Compound, Symmetry, Case, Functional, Result
Zr-Mn compound ZrMn2, #194, fixed TiMn2 cell, PBEsol, mean distance to the nearest neighbour 2.455 Å; mean distance from the Zr site to its 16 nearest neighbours 2.779 Å
Hf2SnGeO8, #71, "(001) biaxial strain, ε_∥ = -2.4%, ε_⊥ = 0", PBE, mean distance to the nearest neighbour 1.956 Å; shortest distance from Sn to its first shell of neighbours 1.986 Å; longest distance from Sn to its first shell of neighbours 2.092 Å
Fe3Rh3AsP2, #6, "+2.25% [010] uniaxial strain, lateral dimensions fixed", PBE, mean distance to the nearest neighbour 2.348 Å; shortest distance from As to its first shell of neighbours 2.324 Å; longest distance from As to its first shell of neighbours 2.590 Å
Be-Ni compound BeNi, #221, "(001) biaxial strain, ε_∥ = +1.6%, ε_⊥ = 0", PBEsol, mean distance to the nearest neighbour 2.261 Å; shortest distance from Be to its first shell of neighbours 2.261 Å; longest distance from Be to its first shell of neighbours 2.261 Å